First-principles data

formula	symmetry	case	functional	margin of the class by G0W0 [eV]	inversion energy by G0W0 (negative if inverted) [eV]	lasting inversion energy by G0W0 [eV]
CdSb	R-3m	start: HSE06	G0W0 from HSE06 with spin-orbit coupling	0.61	-1.33	-0.61
HfSe4Ta2	Pnnm	start: HSE06	G0W0 from HSE06 with spin-orbit coupling	0.76	0.76	0.76
GaNaSn7	P-43m	start: HSE06	G0W0 from HSE06 with spin-orbit coupling	0.57	-0.57	-0.57
InSbSn3	C2/m	start: HSE06	G0W0 from HSE06 with spin-orbit coupling	0.45	-0.45	-0.45